First-principles data

Q: What does HSE06 on r2SCAN geometries give for a Zn atom (neighbours O at 1.95, 1.98, 1.99 and 2.00 Å; nearest metal Zn at 2.77 Å; 3.06 Å from the defect) at interstitial H (charge 0; as H on metal; nearest metals Zn at 1.7 Å, Zn at 1.7 Å, Zn at 2.5 Å, Zn at 2.9 Å and Zn at 3.0 Å) in amorphous In-Zn-O with In:Zn = 1:5 (remark: a learned potential made the glass; the structure isn't a minimum in HSE06; the isotropic part lacks core polarization; this form is never the stable one in HSE06)?
A: The A_iso(⁶⁷Zn) is -5.8 MHz, the smallest-magnitude principal value of the ⁶⁷Zn hyperfine tensor is -5.4 MHz, the intermediate-magnitude principal value of the ⁶⁷Zn hyperfine tensor is -5.6 MHz and the ⁶⁷Zn hyperfine tensor eigenvalue of greatest magnitude is -6.5 MHz.